Simulation summary

Q: What does GGA-PBEsol give for tetragonal BaAl2ZrO6 in I-42m?
A: The E_form is -3.02 eV/atom.

Task: estimate the revPBE result for tetragonal LaAuAl3 in I4mm.
Answer: E_form -0.66 eV/atom

Q: What does MACE-MPA-0 (machine-learned potential) give for cubic AgCu2In in F-43m?
A: The E_form is 0.09 eV/atom.

Task: estimate the GGA-PBE result for hexagonal Ho10CoGa3 in P63/mmc.
Answer: E_form -0.34 eV/atom